{"formula": "LiScTl", "sg": "P6_3/mmc", "xc": "r2SCAN", "largest atomic magnetic moment [μB]": 0.06, "magnetisation μ0M [T]": 0.01, "abs((N_↑ − N_↓)/(N_↑ + N_↓)) at EF [%]": 52, "ferromagnetic stabilization energy relative to the lowest competing magnetic order [meV per magnetic atom]": 0.0}